Computed values

Sc4HfZrCo6 in I4/mmm was studied in r²SCAN+rVV10, where its magnetic moment equals 0.22 μB per atom.

Cu$_2$SnGeO$_6$ in Pmm2, #25 was studied in PBEsol+D3(BJ) (remark: not the ground state), where its magnetic moment equals 0.12 μB per atom.

Fe$_2$AgAl$_3$ in P4/mmm, #123 was studied in DFT-HSE06, where its magnetic moment equals 0.19 μB per atom.

Within DFT-PBEsol, austenitic MnNi$_2$Ga is found to have a magnetic moment of 0.99 μB per atom. As measured, it has a saturation moment per atom of 1.05 μB.